Calculated properties

crystal & space group & theory & result \\
\hline
CaPdBN & P4/nmm & r2SCAN & PDOS(E$_F$) of calcium 3d orbitals per eV per atom of Ca 0.074; PDOS(E$_F$) of palladium 4d orbitals per eV per atom of Pd 0.065; PDOS(E$_F$) of boron 2p orbitals per eV per atom of B 0.071; PDOS(E$_F$) of nitrogen 2p orbitals per eV per atom of N 0.046 \\
Sc$_2$CuZn$_3$ & Pmm2 & r2SCAN & PDOS(E$_F$) of scandium 3d orbitals per eV per atom of Sc 0.90; PDOS(E$_F$) of copper 3d orbitals per eV per atom of Cu 0.086; PDOS(E$_F$) of zinc 3d orbitals per eV per atom of Zn 0.011 \\
Co$_4$MnSe$_8$ & F$\bar{4}$3m & r2SCAN & PDOS(E$_F$) of cobalt 3d orbitals per eV per atom of Co 0.20; PDOS(E$_F$) of manganese 3d orbitals per eV per atom of Mn 0.12; PDOS(E$_F$) of selenium 4p orbitals per eV per atom of Se 0.15 \\
hexagonal MoP & - & r2SCAN & PDOS(E$_F$) of molybdenum 4d orbitals per eV per atom of Mo 0.63; PDOS(E$_F$) of phosphorus 3p orbitals per eV per atom of P 0.076 \\
SrAg$_6$P$_2$ & P4/mmm & r2SCAN & PDOS(E$_F$) of strontium 4d orbitals per eV per atom of Sr 0.35; PDOS(E$_F$) of silver 4d orbitals per eV per atom of Ag 0.059; PDOS(E$_F$) of phosphorus 3p orbitals per eV per atom of P 0.44 \\
ScNiZn$_{11}$ & C2/m & r2SCAN & PDOS(E$_F$) of scandium 3d orbitals per eV per atom of Sc 1.26; PDOS(E$_F$) of nickel 3d orbitals per eV per atom of Ni 0.75; PDOS(E$_F$) of zinc 3d orbitals per eV per atom of Zn 0.009 \\
La$_3$Ag$_3$Zn & C2/m & r2SCAN & PDOS(E$_F$) of lanthanum 5d orbitals per eV per atom of La 1.37; PDOS(E$_F$) of lanthanum 4f orbitals per eV per atom of La 0.13; PDOS(E$_F$) of silver 4d orbitals per eV per atom of Ag 0.047; PDOS(E$_F$) of zinc 3d orbitals per eV per atom of Zn 0.008 \\
LaCu$_2$Sn & Pmmn & r2SCAN & PDOS(E$_F$) of lanthanum 5d orbitals per eV per atom of La 0.92; PDOS(E$_F$) of lanthanum 4f orbitals per eV per atom of La 0.080; PDOS(E$_F$) of copper 3d orbitals per eV per atom of Cu 0.069; PDOS(E$_F$) of tin 5s orbitals per eV per atom of Sn 0.020; PDOS(E$_F$) of tin 5p orbitals per eV per atom of Sn 0.27 \\
LaW$_8$O$_{24}$ & I4/mmm & r2SCAN+U & PDOS(E$_F$) of lanthanum 5d orbitals per eV per atom of La 0.018; PDOS(E$_F$) of lanthanum 4f orbitals per eV per atom of La 0.020; PDOS(E$_F$) of tungsten 5d orbitals per eV per atom of W 0.45; PDOS(E$_F$) of oxygen 2p orbitals per eV per atom of O 0.030 \\
Ag$_3$TeSe$_2$ & C2/m & r2SCAN+rVV10 & PDOS(E$_F$) of silver 4d orbitals per eV per atom of Ag 0.11; PDOS(E$_F$) of tellurium 5s orbitals per eV per atom of Te 0.013; PDOS(E$_F$) of tellurium 5p orbitals per eV per atom of Te 0.49; PDOS(E$_F$) of selenium 4p orbitals per eV per atom of Se 0.45 \\
Li$_2$CaMg$_{10}$ & Fmmm & r2SCAN & PDOS(E$_F$) of calcium 3d orbitals per eV per atom of Ca 1.34 \\
EuRhIn$_2$ & Cmcm & r2SCAN & PDOS(E$_F$) of europium 5d orbitals per eV per atom of Eu 0.37; PDOS(E$_F$) of europium 4f orbitals per eV per atom of Eu 0.93; PDOS(E$_F$) of rhodium 4d orbitals per eV per atom of Rh 0.51; PDOS(E$_F$) of indium 5s orbitals per eV per atom of In 0.051; PDOS(E$_F$) of indium 5p orbitals per eV per atom of In 0.40 \\
Sr$_2$Ag$_3$Zn$_2$ & C2/m & r2SCAN & PDOS(E$_F$) of strontium 4d orbitals per eV per atom of Sr 0.70; PDOS(E$_F$) of silver 4d orbitals per eV per atom of Ag 0.036; PDOS(E$_F$) of zinc 3d orbitals per eV per atom of Zn 0.006 \\
LaIrAuGa$_2$ & P4/nmm & r2SCAN & PDOS(E$_F$) of lanthanum 5d orbitals per eV per atom of La 0.86; PDOS(E$_F$) of lanthanum 4f orbitals per eV per atom of La 0.10; PDOS(E$_F$) of iridium 5d orbitals per eV per atom of Ir 0.61; PDOS(E$_F$) of gold 5d orbitals per eV per atom of Au 0.12; PDOS(E$_F$) of gallium 4s orbitals per eV per atom of Ga 0.053; PDOS(E$_F$) of gallium 4p orbitals per eV per atom of Ga 0.59 \\
BaPdGe3 & Cmcm & r2SCAN & PDOS(E$_F$) of barium 5d orbitals per eV per atom of Ba 0.20; PDOS(E$_F$) of palladium 4d orbitals per eV per atom of Pd 0.21; PDOS(E$_F$) of germanium 4s orbitals per eV per atom of Ge 0.044; PDOS(E$_F$) of germanium 4p orbitals per eV per atom of Ge 0.31 \\
Sc$_3$Cu$_8$Zn & R3m & r2SCAN & PDOS(E$_F$) of scandium 3d orbitals per eV per atom of Sc 1.11; PDOS(E$_F$) of copper 3d orbitals per eV per atom of Cu 0.16; PDOS(E$_F$) of zinc 3d orbitals per eV per atom of Zn 0.006 \\